DFT results

Q: What does DFT (PBEsol) give for ordered Mg0.5Zn0.5Ga2Se3Te (space group C2)?
A: The volume is 25.9 Å³/atom.